Computed values

| Crystal | Symmetry | System | Theory | Remark | Result |
|---|---|---|---|---|---|
| 4H-SiC (P63mc) with Pb on 2.78% of the C sites (1.3×10²¹ cm⁻³) | - | periodic array of neutral dopants, site beside 4 Si (hexagonal), at the undoped r2SCAN lattice, site symmetry 3m, no spin-orbit coupling | HSE06 on r2SCAN geometries | not checked against measurements; another form is close in energy, and other methods may prefer it | calculated Ē(Pb p, gap) − E_V 0.74 eV; calculated low-energy edge of the Pb p gap level, E − E_V 0.57 eV; calculated E_top(Pb p gap level) − E_VBM 0.92 eV; degree of filling of the lead p level in the forbidden gap 100 %; Pb-atom weight of the Pb p gap level 34 % |
| beryllium-doped SiGe (F-43m) with a dopant concentration of 7.3×10²⁰ atoms/cm³ (3.12% of the silicon replaced) | - | ordered alloy, neutral dopants in a periodic supercell, undoped r2SCAN lattice parameters, without SOC | HSE06 on r2SCAN geometries | not checked against measurements | hole Fermi energy E_v − E_F of the undoped host at equal hole density in the rigid-band approximation 0.446 eV; rigid-band density of states at the Fermi level of the undoped host at the same hole concentration 5.4e+21 per eV per cm³ |
| Si | Fd-3m | interstitial Al in the core of the full 60° dislocation, Burgers vector 1/2⟨110⟩, line along ⟨110⟩, glide plane (111), core structure: glide set, with a 5/7 ring and its core atoms paired along the line, one defect per 15.4 Å of line | r2SCAN meta-GGA | this method missed its lab check | binding energy to the dislocation (positive = attractive) at a Fermi level 0.21 eV above the VBM 1.38 eV; binding energy to the dislocation (positive = attractive) at a Fermi level 0.34 eV above the VBM 1.38 eV |
| acetic acid adsorbed on GaAs(110), with one OH on each top Ga and one H on each top As | - | adsorbed as the whole molecule, 0.74 per square nanometre | RPBE-D3//r2SCAN+rVV10 | not checked against measurements; the surface is metastable, as it has a lower form | adsorption energy (negative if bound) -0.83 eV |
| Si3H8* → SiH3SiHSiH3* + H* on NiSi(111) (Ni/Si-terminated) with 0.6 nm⁻² of preadsorbed 1,4-diisopropyl-1,4-diazabutadiene | - | 1.54 nm² cell, iPr-dad: 1,4-diisopropyl-1,4-diazabutadiene | RPBE//rev-vdW-DF2 | getting through the layer probably has a higher barrier; no saddle, as the path falls straight to the products | proposed-path peak energy vs. separately adsorbed products 1.47 eV; apparent barrier along the proposed path, referenced to the gas-phase reactant 0.51 eV |
| a regular Ge-Ge bond near the interface of nitrided GeO2 on Ge(001) | - | 0.1 Å into the amorphous GeO2 from interface 2, at a site bonded to 3 Ge + 1 O | HISS | one site in one model; shallow levels aren't counted | charge state stable for all Fermi levels in the Ge band gap 0.00 e |
| zero-bias MIM junction of FE HfO2(111) (Pca2_1) with Ru(0001) on both sides | - | 6 cation planes thick, hcp Ru strained to fit the film, abrupt single-domain model, polarization counted from cubic fluorite, with 1 O removed for each outermost cation at its top interface, polarized away from the top interface | PBEsol on r2SCAN+rVV10 geometries | not checked against measurements | change in the top electron barrier on going from the stoichiometric to the off-stoichiometric interface -0.20 eV |
| 4H-SiC | P63mc | F_C–Ge_Si, 4H polytype, charge 0, spin 1/2, on the hexagonal site of Si and the quasi-cubic site of C, about C1 symmetry, nucleus: C with 4 Si at 1.87 to 1.90 Å, 4.41 Å from the atom with the most spin | r2SCAN on HSE06 geometries | - | atomic spin population (Voronoi partitioning) 0.018 electrons |
| regular Si atom (as a self-trapping site) near the interface of HfO2/SiO2 on Si0.75Ge0.25(001) strained to Si | - | 2.4 Å into the amorphous SiO2 from interface 4, the lower (001) face of Si0.75Ge0.25 against SiO2, at a site bonded to 4 O | HSE06 hybrid DFT | one site in one model; shallow levels aren't counted | charge state stable throughout the band gap of Si0.75Ge0.25 0.00 e |
| Al2Cu | I4/mcm | point defect Sc_Al | PBEsol on r2SCAN geometries | not checked against measurements | dissolution energy of Sc with elemental bulk Sc and Al as reference states -0.69 eV |
| MoBr4 on the (110) surface of molybdenum precovered with 7.1 CH3 species per nm² | - | surface cell area 1.12 nm² | optB88-vdW//rev-vdW-DF2 | the same calculation in rev-vdW-DF2 missed its lab check on clean surfaces; an adsorbed state may be short-lived; it may split as it lands | weakening of adsorption relative to the clean surface (positive if weaker) 4.86 eV |
| amorphous oxide of In and Zn in the atomic ratio 2:1 | - | O atom (bonded to 3 In and 1 Zn at 2.03 to 2.19 Å), defect-free, melt-quenched sample 6 | HSE06 on r2SCAN geometries | such values missed their lab check; a learned potential made the glass | ¹⁷O C_Q 1.36 MHz |